Computed values

compound & symmetry & system & lab value & theory & result \\
\hline
beta-cristobalite O2Si & I-42d & -1.2% biaxial strain in the (100) plane & unstrained O2Si (amorphous, fused silica glass): refractive index = 1.458 (at 589 nm); unstrained O2Si (α-quartz, P3121): exciton binding energy = 0.6 eV (single crystal, approximate, absorption edge minus first exciton peak) & HSE06+BSE & exciton binding energy (lowest direct state) 1.317 eV; refractive index at 589 nm including excitonic effects 1.530 \\
cubic AsMgNi & F-43m & - & - & HSE06 & V/N 15.6 Å^3/atom \\
rhombohedral MgS4Te2Zn5 & R3 & - & - & PBEsol & computed energy gap 1.43 eV \\
orthorhombic SV & Pnma & -0.8% uniaxial strain along [100] & - & r²SCAN & density of electronic states g(E) within roughly 0.2 eV on either side of the Fermi level 0.868 states/eV per atom \\